Simulation summary

crystal & system & method & Cl-H bond length in the molecule [Å] & widening of the opening (mean in-plane move of the nearest atoms away from the guest) [Å] & largest displacement of an atom of the sheet [Å] & deformation energy of the sheet [eV] & net spin moment [μB] \\
\hline
free-standing h-BN monolayer with one HCl molecule on it and a four-atom pore (one N and its three neighbours removed) whose 6 edge atoms are replaced by O & saddle-point configuration for penetration & r2SCAN+rVV10 & 1.275 & 0.08 & 0.65 & 0.60 & 0.00 \\